Computed values

| formula | symmetry | functional | calculated band gap E$_{g}$ [eV] |
|---|---|---|---|
| NbCl$_{2}$F$_{2}$ | Immm, No. 71 | DFT-HSE06 | 2.93 |
| NaPb$_{2}$SbTe$_{4}$ | Cm, No. 8 | DFT-HSE06 | 1.16 |
| trigonal hafnium molybdate | P$\bar{3}$m1, No. 164 | PBE0 | 5.65 |
| ThHf$_{3}$O$_{8}$ (thorium hafnium oxide) | P$\bar{4}$2m, No. 111 | DFT-r2SCAN | 4.50 |
| Cs$_{2}$Pb$_{2}$ClF$_{5}$ | Imm2, No. 44 | DFT-HSE06 | 4.27 |
| CuC$_{4}$N$_{3}$ | P2$_{1}$, No. 4 | DFT-HSE06 | 3.51 |
| YGeS | P4/nmm, No. 129 | DFT-r2SCAN | 0.00 |
| InHSe$_{2}$ | Cmc2$_{1}$, No. 36 | G0W0 with spin-orbit coupling | 2.24 |
| Hf3Rh3Ge2As | P-62m | DFT-r2SCAN | 0.00 |
| RbNa$_{2}$Nb$_{3}$O$_{9}$ (rubidium sodium niobium oxide) | P3c1, No. 158 | DD-r2SCANH with spin-orbit coupling | 4.55 |
| CaNiO$_{2}$ (calcium nickel oxide) | Fd$\bar{3}$m, No. 227 | r2SCAN+U | 3.74 |
| Tl2Ba2Si2O7 | R-3m | DFT-r2SCAN | 2.70 |